Calculated properties

| formula | space group | case | method | result |
|---|---|---|---|---|
| CoFeNi | #25 | periodic 1/1 multilayer | GGA-PBE | mean nearest-neighbour (NN) distance of nickel for a coordination number of 12 2.504 Å |
| CoCu4NiSn2 | #12 | periodic 2/2 multilayer | GGA-PBE | mean nearest-neighbour (NN) distance of nickel for a coordination number of 12 2.691 Å; mean nearest-neighbour (NN) distance of cobalt for a coordination number of 12 2.691 Å |
| Cu3Ir2Ni3 | #13 | periodic 2/2 multilayer | GGA-PBE | mean nearest-neighbour (NN) distance of nickel for a coordination number of 12 2.586 Å; mean nearest-neighbour (NN) distance of copper for a coordination number of 12 2.602 Å |